According to r2SCAN ΔSCF on r2SCAN+rVV10 geometries, a surface Hf atom (bonded to 6 O, and to I of the adsorbate; 3.3 Å below the adsorbate-free surface's top heavy atom) beside intact adsorbed EtI on amorphous HfO2 with 6.7 OH per nm² (coverage 0.84 per nm²) (remark: its lab check passed, but had no case like this; one small patch, and a learned potential made the glass; its calibration, in a metal, may not carry over; less sure for a transition metal in a compound) has a Hf 4f7/2 core-electron binding energy (CEBE) from the adsorbate-free substrate's vacuum level on a scale anchored to one measured line of 20.76 eV.
At the HSE06 ΔSCF on r2SCAN+rVV10 geometries level, a Hf atom (in C11H24HfN3; bonded to 3 N and 5 C, and to O of the surface) of reacted HfCp(NMe2)3 (turned into C11H24HfN3 (with H from the slab, on O)) on amorphous SiO₂ surface at a coverage of 4.1 OH per nm² (adsorbate coverage of 0.69 per nm²) (remark: its lab check passed, but had no case like this; one small patch, and a learned potential made the glass; the surface is metastable, as it has a lower form; its calibration, in a metal, may not carry over; other products may be lower; less sure for a transition metal in a compound) shows a Hf 4f7/2 core-electron binding energy (CEBE) from the adsorbate-free substrate's vacuum level on a scale anchored to one measured line of 21.15 eV.